crystal & symmetry & case & functional & remark & result \\
\hline
ordered Ge0.25Si0.75O2 & C2 & uniaxial [010] strain of -1.5%, laterally clamped & PBEsol & - & mean distance to the nearest neighbour 1.634 Å; shortest distance from Ge to its first shell of neighbours 1.741 Å; longest distance from Ge to its first shell of neighbours 1.743 Å \\
Li5HfNAs2 & P4/mmm & - & PBEsol & - & formation energy -0.8 eV/atom \\
ordered Mg0.2Zn0.8O & P6_3mc & - & MACE-MPA-0 (machine-learned potential) & without LO-TO splitting & highest zone-center phonon frequency 541 cm-1 \\
SbB3N4 & Imm2 & on the lattice of AlB3N4 & r2SCAN+D3(BJ) & - & mean distance to the nearest neighbour 1.482 Å; mean distance from the Sb site to its 3 nearest neighbours 1.809 Å \\